Calculated properties

cubic FeZr4Ru3Te4 (#215) / r2SCAN+rVV10 / density: 8.52 g/cm³ / energy above competing phases: 73 meV/atom / cohesive energy: 5.64 eV/atom